Calculations on Fe on Ga's site next to Sn on Ga's site in wurtzite GaN [P63mc] (charge 0, spin 2, about Cs symmetry, nucleus: Ga with 4 N at 1.91 to 1.98 Å, 3.27 Å from the atom with the most spin, mean of 2 alike) with PBEsol on HSE06 geometries yield an e²qQ/h for ⁶⁹Ga of 16.8 MHz and a net spin within the atom's Voronoi cell of 0.008 electrons.

With DD-PBE0 on HSE06 geometries, we obtain for Al on Ga's site next to Li on Ga's site in β-Ga2O3 [C2/m] (charge 0, spin 1, on the Ga site with 4 O at a mean 1.84 Å and the Ga site with 6 O at a mean 2.00 Å, about C1 symmetry, nucleus: Ga with 4 O at 1.81 to 1.90 Å, 4.69 Å from the atom with the most spin) an e²qQ/h for ⁶⁹Ga of -23.8 MHz and a net spin within the atom's Voronoi cell of -0.007 electrons.